First-principles data

HSE06 ΔSCF on r2SCAN geometries run on indium zinc oxide (amorphous, 2 In per 1 Zn), Zn atom (neighbours O at 1.91, 2.03 and 2.05 Å; H at 1.67 Å; nearest metal Zn at 2.84 Å; 1.67 Å from the defect) at interstitial H (charge -1; as H on metal; nearest metals Zn at 1.7 Å, In at 2.1 Å, In at 3.0 Å, Zn at 3.3 Å and In at 3.9 Å) (remark: not checked against measurements; a learned potential made the glass; usually not the lowest form at this charge; without the cell's charged background, about 0.2 eV higher per unit of positive charge) finished: ΔBE(Zn 2p) relative to the Zn mean in the defect-free film = -0.06 eV
r2SCAN ΔSCF on HSE06 geometries run on a-SiO₂/a-InGaZnO₄ stack, Zn atom (bonded to 3 O at 1.90 to 2.07 Å and 1 N at 2.00 Å; bonded to the added N; 1.1 Å into the amorphous InGaZnO4 from the interface) at an O vacancy with added N (charge -1; at the interface) in a stack (remark: atoms' shifts narrowly missed their lab check; one small model of the interface; includes a wider rearrangement of the stack) finished: EB − ⟨EB⟩ for Zn 2p (average taken inside the amorphous InGaZnO₄ without the defect) = -0.44 eV
r2SCAN ΔSCF run on amorphous InGaZnO₄ generated with a cooling rate of 3 K/ps, nearest metal to an H on metal at an O vacancy holding one H (charge -1; with two electrons trapped on metals) (remark: not checked against measurements; a learned potential made the glass; without the cell's charged background, about 0.2 eV higher per unit of positive charge; some sites may ionize in a larger cell; some sites include a lasting rearrangement of the glass; most sites are probably less stable than at charge +1) finished: site-averaged Zn 2p CLS (14 Zn sites, site BE minus mean Zn BE in the defect-free film) = 0.05 eV, Zn 2p XPS binding-energy shift from the element's average in the defect-free film (lowest of 14 sites occupied by Zn) = -0.43 eV, Zn 2p chemical shift with respect to the average Zn 2p binding energy in the defect-free film, highest of 14 sites where that atom is zinc = 0.27 eV, Zn 2p XPS binding energy shift from the zinc average of the defect-free film, mean of the 11 sites coordinated to 3 O and 1 H = 0.11 eV, Zn 2p XPS binding energy shift from the zinc average of the defect-free film, mean of the 3 sites coordinated to 4 O and 1 H = -0.17 eV
LAK ΔSCF on r2SCAN geometries run on indium zinc oxide (amorphous, 1 In per 5 Zn), Zn atom (neighbours O at 1.84, 1.86 and 1.93 Å; nearest metal Zn at 2.73 Å; 2.46 Å from the defect) at an O vacancy (charge +2; the missing O was bonded to 1 In and 3 Zn; nearest metals Zn at 2.0 Å, Zn at 2.2 Å, Zn at 2.5 Å, In at 2.6 Å and In at 3.3 Å) (remark: not checked against measurements; a learned potential made the glass; without the cell's charged background, about 0.2 eV higher per unit of positive charge) finished: ΔBE(Zn 2p) relative to the Zn mean in the defect-free film = 0.94 eV
LAK ΔSCF on r2SCAN geometries run on gallium zinc oxide (amorphous, 1 Ga per 1 Zn), Zn atom (neighbours O at 1.87, 1.93, 1.97 and 2.10 Å; nearest metal Zn at 2.85 Å; 2.47 Å from the defect) at an O vacancy (charge +2; the missing O was bonded to 2 Ga and 2 Zn; nearest metals Ga at 2.2 Å, Zn at 2.4 Å, Zn at 2.5 Å, Ga at 2.6 Å and Ga at 3.2 Å) (remark: not checked against measurements; a learned potential made the glass; without the cell's charged background, about 0.2 eV higher per unit of positive charge) finished: ΔBE(Zn 2p) relative to the Zn mean in the defect-free film = -0.02 eV
HSE06 ΔSCF on r2SCAN geometries run on amorphous In-Ga-Zn-O (In:Ga:Zn = 1:3:2), nearest metal to an H on metal at an O vacancy holding one H (charge -1; with two electrons trapped on metals) (remark: not checked against measurements; a learned potential made the glass; without the cell's charged background, about 0.2 eV higher per unit of positive charge; some sites may ionize in a larger cell; some sites aren't minima in HSE06; some sites include a lasting rearrangement of the glass; most sites are probably less stable than at charge +1) finished: site-averaged Zn 2p CLS (9 Zn sites, site BE minus mean Zn BE in the defect-free film) = -0.03 eV, Zn 2p XPS binding-energy shift from the element's average in the defect-free film (lowest of 9 sites occupied by Zn) = -0.38 eV, Zn 2p chemical shift with respect to the average Zn 2p binding energy in the defect-free film, highest of 9 sites where that atom is zinc = 0.41 eV